First-principles data

| Crystal | Space group | System | Functional | Remark | Result |
|---|---|---|---|---|---|
| cinnabar-type HgTe | - | sodium atom occupying a mercury lattice site (Na_Hg), 1 in every 12 substituted | PBEsol+D3 | doubtful: it includes the strain energy of another functional's geometry | ΔE_sub -1.45 eV |
| ordered Ba4AuPTe0.5Se0.5S | Pm | - | HSE06 hybrid DFT | - | volumetric mass density 5.162 g/cc; average distance from each atom to its closest neighbor 3.246 Å; lattice constant a 8.105 Å; unit-cell edge length b 4.688 Å; c-axis length 15.72 Å; conventional unit cell angle β 100.6 ° |
| Ga4NP2Sb (11-20) surface | P3m1 | 5.7-Å-thick slab | r2SCAN meta-GGA | - | valence band maximum below the vacuum level 5.22 eV |
| ordered Ga1.25Al0.75NP | R3m | carbon atom occupying a nitrogen lattice site (C_N) (site 2 of 4), 1 in every 12 substituted | SCAN+rVV10 | doubtful | total spin moment ms of the cell 0.269 μ_B; maximum site-projected spin moment 0.036 μ_B |